DFT results

Calculations on Ca2Ga4Pd5 (Fmmm) with r²SCAN yield a reflectance at 450 nm of 52 %, a reflectance at 550 nm of 61 %, a reflectance at 633 nm of 63 % and a reflectance at 650 nm of 63 %.
Calculations on C6H6ClNO2 (P2_1/m) with r²SCAN+SOC yield a r2SCAN band gap with spin-orbit coupling of 2.74 eV.
With r²SCAN, we obtain for FePTa (Pnma) a colour parameter L* of 79, an a* value of 2, a CIE b* of 2 and a chroma C* of 3.
With r²SCAN, we obtain for FeSeTe (Pmn2_1) a shortest Fe–Se distance of 2.58 Å and a shortest Fe–Te distance of 2.65 Å.
Calculations on Zr6IrN4 (Cmcm) with r²SCAN yield an ε2^inter(3 eV) of 7.2 and an ε2^inter(5 eV) of 8.0.
With r²SCAN, we obtain for ordered VW2.5Mo2.5 (C2/m) a PDOS(EF) of vanadium 3d orbitals per eV per atom of V of 0.56, a PDOS(EF) of tungsten 5d orbitals per eV per atom of W of 0.32 and a PDOS(EF) of molybdenum 4d orbitals per eV per atom of Mo of 0.33.
Calculations on FeNi7Rh2 (P-1) with r²SCAN yield a mean net atomic charge of Fe from Bader analysis of 0.57 e, a mean net atomic charge of Ni from Bader analysis of 0.02 e and a mean net atomic charge of Rh from Bader analysis of -0.36 e.
With r²SCAN, we obtain for O6SbScSr2 (I4/m) a mean net atomic charge of Sr from Bader analysis of 1.63 e, a mean net atomic charge of Sc from Bader analysis of 2.11 e, a mean net atomic charge of Sb from Bader analysis of 3.07 e and a mean net atomic charge of O from Bader analysis of -1.41 e.